SnAg₂CaSe₄ [Imma] | r2SCAN | unscreened plasma energy of free electrons 2.25 eV | least unscreened plasma energy over polarisations 1.93 eV | lowest plasmon 15.21 eV | sunlight absorbed by an opaque piece 68 % | daylight through a 10 nm film 45 % | width of hyperbolic range 0.00 eV
ZnPtLaCa [Amm2] | r2SCAN | unscreened plasma energy of free electrons 3.13 eV | least unscreened plasma energy over polarisations 3.00 eV | lowest plasmon 11.58 eV | plasmonic quality −ε1/ε2 at 633 nm 0.76 | sunlight absorbed by an opaque piece 38 % | daylight through a 10 nm film 43 %
ZnPdNiHf [F4̄3m] | r2SCAN | unscreened plasma energy of free electrons 5.42 eV | lowest plasmon 6.10 eV | plasmonic quality −ε1/ε2 at 633 nm 0.03 | sunlight absorbed by an opaque piece 39 % | daylight through a 10 nm film 39 % | mean interband ε2 from 800 to 2500 nm 36
MgCuAl [Cmcm] | r2SCAN | unscreened plasma energy of free electrons 6.33 eV | least unscreened plasma energy over polarisations 5.53 eV | lowest plasmon 14.57 eV | plasmonic quality −ε1/ε2 at 633 nm 0.36 | sunlight absorbed by an opaque piece 29 % | daylight through a 10 nm film 15 %